Simulation summary

compound & space group & system & theory & remark & formation energy [eV] \\
\hline
ordered Ga$_{0.6}$Al$_{0.4}$N & Cm & neutral gallium monovacancy (site 1 of 3), vs. pure elements, 30 atoms/cell & r2SCAN & doubtful: it includes the strain energy of another functional's geometry & 7.4 \\
CdZn3S4 & P3m1 & neutral S interstitial, 32-atom cell, from the pure elements & MACE-MPA-0 (machine-learned potential) & - & 1.6 \\
TaSi3C2Ge2 & Pm & neutral Cu interstitial, 32-atom cell, from the pure elements & PBEsol & doubtful: it includes the strain energy of another functional's geometry & 0.0 \\
KZnLaH$_6$ & P3m1 & neutral potassium monovacancy, vs. pure elements, 54 atoms/cell & r2SCAN & - & 2.4 \\
α-Ga4GeO8 & C2/m & neutral Ge-on-Ga antisite (4-fold site), 26-atom cell, from the pure elements & MACE-MPA-0 (machine-learned potential) & - & 1.0 \\
ordered Hf$_{0.75}$Zr$_{0.25}$O$_2$ & I$\bar{4}$2m & neutral antisite zirconium on the hafnium sublattice (site 1 of 2), vs. pure elements, 24 atoms/cell & PBE & doubtful & 0.3 \\
ordered In$_{0.5}$Al$_{0.5}$N & I$\bar{4}$2d & neutral antisite aluminum on the indium sublattice, vs. pure elements, 32 atoms/cell & r²SCAN+D4 & doubtful: it includes the strain energy of another functional's geometry & -2.4 \\
Mg$_3$H$_4$Se$_5$ & P$\bar{3}$m1 & neutral copper at an interstitial site, vs. pure elements, 36 atoms/cell & PBE+D3 & doubtful: it includes the strain energy of another functional's geometry & 2.2 \\
strontium dialuminate & C2/c & neutral native oxygen interstitial, vs. pure elements, 24 atoms/cell & r2SCAN & doubtful: it includes the strain energy of another functional's geometry & 1.2 \\
B20 CoSi & P213 & neutral Si vacancy, 32-atom cell, Si-rich & PBE & doubtful & 2.5 \\
In2AlPAs2 & Cm & neutral As-on-Al antisite, 30-atom cell, from the pure elements & PBEsol & - & 2.1 \\
AgFeGa$_4$Se$_8$ & C2 & neutral selenium monovacancy (site 2 of 4), vs. pure elements, 28 atoms/cell & PBE & doubtful & 1.8 \\
TiMo3N4 & P-6m2 & neutral Ti vacancy, 32-atom cell, from the pure elements & SCAN & doubtful: it includes the strain energy of another functional's geometry & 3.2 \\
ordered In$_{0.5}$Ga$_{0.5}$AlO$_3$ & Cm & neutral aluminum monovacancy (6-fold site), vs. pure elements, 30 atoms/cell & LDA & doubtful: it includes the strain energy of another functional's geometry & 12.5 \\
antifluorite Mg2Ge & Fm-3m & neutral Mg vacancy, 24-atom cell, Mg-rich & MACE-MPA-0+D3(BJ) (machine-learned potential) & - & 1.6 \\
ScYSi$_2$O$_7$ & C2 & neutral lithium at an interstitial site, vs. pure elements, 33 atoms/cell & PBE & - & 1.4 \\